DFT results

rock-salt YS (#225), Te on the S site, on 1 of 16 sublattice sites
functional: r2SCAN
substitution energy E_sub: 2.16 eV